DFT results

At the r²SCAN level, Ag$_{2}$NiO$_{2}$ [R$\bar{3}$m] shows a lowest optical phonon frequency at Γ (imaginary shown as negative) of -38.78 cm^-1.

At the HISS level, VAu2 [I4/mmm] (remark: not the ground state; doubtful) shows a lowest optical phonon frequency at Γ (imaginary shown as negative) of 100.9 cm^-1.

According to HSE06+D3(BJ), ZrTiSnS$_{6}$ [P3m1] (+2% [11$\bar{2}$0] uniaxial strain) has a lowest optical phonon frequency at Γ (imaginary shown as negative) of 29.61 cm^-1.

Measurements on unstrained SiC (3C, F-43m) find an electronic permittivity of 6.52 (300 K). Measurements on unstrained SiC (cubic, F-43m) find a refractive index of 2.6525 (at 589 nm, 300 K, high purity, defect free). According to r²SCAN+D4, 3C-SiC (under +1.5% shear between [110] and [001]) has a lowest optical phonon frequency at Γ (imaginary shown as negative) of 793.3 cm^-1, a mean electronic dielectric constant ε$_{∞}$ of 6.507 and a mean long-wavelength refractive index of 2.551.